DFT results

K₃BAs₂ (space group C2/c, No. 15)
functional: r2SCAN+SOC
intrinsic Seebeck coefficient at 900 K with DOS scattering: -484 uV/K

Rb₃Sc(OH)₆ (space group R3̄c, No. 167), conduction electrons
functional: HSE06+SOC
S (900 K, doping 1e+18 cm⁻³): -551 uV/K
S (900 K, doping 1e+19 cm⁻³): -354 uV/K
S (900 K, doping 1e+20 cm⁻³): -170 uV/K

KNaPrTaO₅ (space group P4/nmm, No. 129)
functional: DFT-r2SCAN
electronic dielectric constant: 3.27
ε0 − ε∞: 8.93
index of refraction: 1.81
n_max − n_min: 0.053
sub-bandgap reflectance: 0.083
αe: 14.1 Å³ per formula unit

Ag₂HgSiSe₄ (space group I4̄2m, No. 121), conduction electrons
functional: HSE06+SOC
S (900 K, doping 1e+18 cm⁻³): -374 uV/K
S (900 K, doping 1e+19 cm⁻³): -195 uV/K
S (900 K, doping 1e+20 cm⁻³): -86 uV/K

NaNbSe₂ (space group P6₃/mmc, No. 194), temperature: 600 K
functional: DFT-r2SCAN
frequency below which phonons contribute 50% of κL in 100 nm grains: 99 cm-1
frequency below which phonons contribute 90% of κL in 100 nm grains: 171 cm-1

Cu2ZnSiSe2S2 (space group C2)
functional: DFT-r2SCAN
phonon cut-off frequency ν_max: 501 cm-1
frequency of the highest longitudinal optical (LO) mode at the Γ point: 501 cm-1
average phonon frequency ⟨ω⟩: 205 cm-1
ΘD from the first moment of the phonon DOS: 393 K
width of the largest phonon bandgap: 87 cm-1
zero-point energy (ZPE): 38.1 meV atom⁻¹

CrP2S6 (space group R3), at 300 K
functional: r2SCAN+rVV10
median velocity of phonons carrying heat along the best-conducting direction: 2.5 km s⁻¹
median lifetime of phonons carrying heat along the best-conducting direction: 14 ps

wurtsalt ZnZrN₂, conduction electrons
functional: HSE06+SOC
S (900 K, doping 1e+18 cm⁻³): -838 uV/K
S (900 K, doping 1e+19 cm⁻³): -640 uV/K
S (900 K, doping 1e+20 cm⁻³): -441 uV/K
S (900 K, doping 1e+21 cm⁻³): -243 uV/K